Calculated properties

trigonal HfV₃In₂C₂ (space group P3m1), substitutional molybdenum impurity at the vanadium site (Mo_V) (site 3 of 3), 1 in 12
functional: r2SCAN
DOS near EF (about ±0.4 eV): 0.618 states/eV per atom

orthorhombic Ti₂CoIrGe₂ (space group Pmc2₁)
functional: HSE06
calculated bandgap energy: 0.00 eV

(100)-oriented tetragonal BeCN₂ surface (space group I4̄m2), 14.8 Å film
functional: r2SCAN+rVV10
E_surf: 0.66 J/m2

MgY2Au (space group P4/mmm), (110) surface, 5.2 Å film
functional: r2SCAN+D3(BJ)-ATM
E_surf: 1.21 J/m2

Rb3OI (space group P63/mmc), (11-20) surface, 15.4 Å film
functional: HSEsol+SOC
calculated bandgap energy: 1.70 eV

tetragonal TaIr₃Al₂ (space group P4/mmm), substitutional nickel impurity at the aluminum site (Ni_Al), 1 in 8
functional: r2SCAN
remark: doubtful
total magnetic moment per cell: 1.841 μ_B

orthorhombic ZrNiPt₇ (space group Fmm2)
functional: PBEsol
atomic volume: 14.9 A^3/atom

monoclinic MgZr₃Pt₂PdAl₂ (space group Cm), neutral aluminum-on-platinum antisite defect (Al_Pt), 27-atom cell, from the pure elements
functional: PET-MAD-S 1.6 (machine-learned potential)
formation energy: 1.96 eV

CaAl2O4 (space group P21/m), H substituting for O (site 3 of 4), 6.25% H
functional: PBEsol
remark: doubtful
calculated E_gap (HOMO-LUMO): 0.290 eV

monoclinic Ge₃Si₄C₃ (space group Cm), neutral vacancy on the carbon sublattice (V_C) (site 1 of 3), 30-atom cell
functional: r2SCAN
DOS near EF (about ±0.4 eV): 0.165 states/eV per atom

cubic CuAgB₂C₈N₈ (space group F4̄3m)
functional: revTPSS
me*: 4.21 m_0

monoclinic HfZrS₃Se (space group C2/m), sheet, 3 layers
functional: r2SCAN+D3(BJ)
cleaving energy: 0.35 J/m2